First-principles data

crystal & space group & theory & remark & incompressibility [GPa] \\
\hline
Ti2IrNiSi2 & P21/m & DFT (PBE) & - & 188 \\
PdCoOS & R3m, rhombohedral & SevenNet-l3i5 (machine-learned potential) & - & 142 \\
InPb & R-3m, rhombohedral & DFT (PBEsol) & - & 40 \\
Zn$_{3}$S$_{2}$Te & I-4m2, tetragonal & Stillinger-Weber (force field) & - & 90 \\
ordered Sc$_{0.5}$Ga$_{0.5}$N & P4/mmm, tetragonal & DFT (PBE) & - & 190 \\
L12 Pt$_{3}$Sn & - & DFT (PBE) & - & 199 \\
CsAgO & Cmcm, orthorhombic & PBE+U+D3 & - & 21 \\
BaSb$_{2}$ & P6/mmm, hexagonal & DFT (PBEsol) & - & 38 \\
Zr$_{2}$SiN$_{4}$ & Fd-3m, cubic & DFT (r2SCAN) & - & 241 \\
CoPtNi$_{2}$Si$_{4}$ & P2$_{1}$/m, monoclinic & GFN1-xTB (tight binding) & doubtful: it relaxed to a cell whose proportions differ from the given one's by over 8% & 123 \\
ZnSiTe$_{3}$ & R3c, rhombohedral & WC & - & 62 \\
ordered HfGe$_{0.5}$Si$_{0.5}$S & P-4m2, tetragonal & DFT (PBEsol) & - & 142 \\